interstitial O at the asymmetric 104° grain boundary (2 -3 5)/(-1 0 -1) in MnP-type NiSi, site ranked 1 of 156 from the most stable by a learned potential, 0.79 solute atoms per nm² | GGA-PBEsol (remark: not checked against measurements; may depend on the cell's size) | segregation energy relative to the most stable site in bulk NiSi (negative if bound): -2.99 eV